DFT results

When Ca3LaRh4 (R-3m, #166) is calculated with MS2, the formation enthalpy is -0.27 eV atom⁻¹.
We ran DFT-r2SCAN on CaLa(O2)2F (Pnma, #62) and found that its formation enthalpy is -2.61 eV atom⁻¹.
We ran DFT-r2SCAN on grossite (CaAl4O7) and found that its formation enthalpy is -3.32 eV atom⁻¹. As measured, CaAl4O7 (C2/c) has a formation enthalpy of -950.7 kcal/mol (298 K).
We ran r2SCAN+rVV10 on Ba2CdSe3 (Pnma, #62) and found that its formation enthalpy is -1.87 eV atom⁻¹.